First-principles data

| formula | case | method | remark | ⁷³Ge A-tensor principal component with the smallest absolute value [MHz] | ⁷³Ge hyperfine principal value A2 (ordered by magnitude) [MHz] | largest-magnitude principal value of the ⁷³Ge hyperfine tensor [MHz] |
|---|---|---|---|---|---|---|
| germanium | As–vacancy pair (As_Ge–Va_Ge), at the measured lattice, charge 0, spin 1/2, about Cs symmetry, nucleus: Ge with 3 Ge at 2.47 to 2.48 Å, with the most spin | HSE06 | probably depends on the cell's size; sensitive to the k-mesh; rough, as it's sensitive to the k-mesh; the isotropic part lacks core polarization | -160 | -160 | -204 |